hexagonal CuLaPt [P-6m2] by r2SCAN meta-GGA → magnitude of the Cu quadrupole coupling constant 38.2 MHz, highest NQR transition frequency for Cu 19.1 MHz